Relaxed structures from a DFT study of the reaction PtF6* → PtF5* + F* on Si-terminated PtSi(011) (axes b < a < c) precovered with 5.1 F per nm²

They can include metastable forms and reference structures, such as a clean host or a free molecule. Learned potentials proposed many of the starting structures, and made any amorphous part.

A slab (F8Pt48Si48), relaxed in rev-vdW-DF2 with the first 48 atoms held:
104
Lattice="13.2958 0 0 -5.9615 11.8844 0 0 0 25" pbc="T T F"
Si 6.135 1.099 6
Si 12.101 1.52 6
Si 1.321 4.07 6
Si 7.286 4.491 6
Si -3.494 7.041 6
Si 2.472 7.462 6
Si 4.988 10.012 6
Si -2.342 10.433 6
Pt 3.877 0.831 6.859
Pt 8.06 2.352 6.859
Pt -0.938 3.802 6.859
Pt 3.245 5.323 6.859
Pt 7.544 6.773 6.859
Pt -1.569 8.294 6.859
Pt 2.729 9.744 6.859
Pt 6.912 11.265 6.859
Pt 10.164 0.376 7.21
Pt 1.167 1.826 7.21
Pt 5.35 3.347 7.21
Pt 9.648 4.797 7.21
Pt 0.535 6.318 7.21
Pt 4.834 7.768 7.21
Pt -4.279 9.289 7.21
Pt 0.019 10.739 7.21
Si 7.906 0.108 8.069
Si 10.422 2.658 8.069
Si 3.091 3.079 8.069
Si 5.607 5.629 8.069
Si -1.723 6.051 8.069
Si 0.793 8.601 8.069
Si 6.758 9.022 8.069
Si -4.021 11.572 8.069
Si 4.608 0.151 9.099
Si 7.124 2.701 9.099
Si -0.206 3.122 9.099
Si 2.31 5.672 9.099
Si 8.275 6.093 9.099
Si -2.505 8.643 9.099
Si 3.461 9.065 9.099
Si 5.977 11.615 9.099
Pt 0.567 0.984 9.958
Pt 4.866 2.433 9.958
Pt 9.049 3.955 9.958
Pt 0.051 5.405 9.958
Pt 4.234 6.926 9.958
Pt 8.533 8.376 9.958
Pt -0.58 9.897 9.958
Pt 3.719 11.347 9.958
Pt 6.95 0.471 10.242
Pt 11.185 1.955 10.303
Pt 2.122 3.441 10.265
Pt 6.362 4.925 10.273
Pt -2.687 6.406 10.263
Pt 1.557 7.922 10.295
Pt 5.792 9.374 10.262
Pt -3.27 10.871 10.265
Si 2.832 1.298 11.094
Si 8.948 1.624 11.074
Si -1.968 4.27 11.089
Si 4.112 4.622 11.077
Si 6.522 7.234 11.075
Si -0.694 7.591 11.079
Si 1.726 10.223 11.136
Si 7.786 10.562 11.102
Si 4.389 10.526 12.23
Si -0.445 1.211 12.286
Si 5.503 1.619 12.28
Si 8.016 4.199 12.297
Si 0.701 4.606 12.295
Si 3.198 7.167 12.297
Si 9.19 7.554 12.29
Si -1.635 10.108 12.281
Pt 0.338 11.262 12.905
Pt -3.952 9.867 13.039
Pt 10.492 0.906 13.121
Pt 7.825 1.932 13.08
Pt 1.521 2.417 13.107
Pt 5.655 3.934 13.063
Pt 10.021 5.357 13.062
Pt 0.868 6.92 13.086
Pt 5.198 8.326 13.055
Pt 3.53 0.419 13.179
Pt -1.246 3.385 13.17
Pt 3 4.88 13.166
Pt 7.225 6.367 13.171
Pt -1.806 7.827 13.159
Pt 6.679 10.82 13.197
Pt 2.47 9.382 13.265
Si 1.262 0.161 14.149
Si 3.774 2.723 14.1
Si 9.77 3.077 14.069
Si -1.033 5.689 14.104
Si 4.96 6.095 14.102
Si 7.442 8.664 14.098
Si 0.185 9.107 14.084
Si 3.209 11.34 14.541
F 8.056 0.163 15.474
F 9.462 3.235 15.635
F -0.172 9.29 15.637
F 4.004 2.55 15.679
F -0.8 5.514 15.681
F 4.699 6.234 15.677
F 7.682 8.517 15.677
F 4.204 10.733 15.652
